{"compound": "C14H18Br4GeN2", "space_group": "C2/m", "method": "r²SCAN+rVV10", "field gradient Vzz (N) [×10²¹ V/m²]": -3.08, "field gradient's asymmetry (N)": 0.17, "quadrupole coupling size (N) [MHz]": 1.52, "highest NQR line (N) [MHz]": 1.21, "field gradient Vzz (Ge) [×10²¹ V/m²]": 2.23, "field gradient's asymmetry (Ge)": 0.35}